amorphous InGaZnO4 of low density (4.75 g/cm³), Zn atom (bonded to 4 O; 3.29 Å from the defect) at an O vacancy holding one H (charge +1; as H on metal; the missing O was bonded to 2 In and 1 Ga; nearest metals Ga at 1.8 Å, In at 2.3 Å, In at 2.4 Å, Ga at 3.3 Å and Zn at 3.4 Å) | r2SCAN (remark: not checked against measurements; a learned potential made the glass; without the cell's charged background, about 0.2 eV higher per unit of positive charge; with the core hole its sign may differ) | initial-state Zn 1s binding-energy shift (relative to its element's mean in the defect-free film) 0.44 eV | initial-state Zn 1s binding-energy shift (relative to the same atom without the defect) 0.00 eV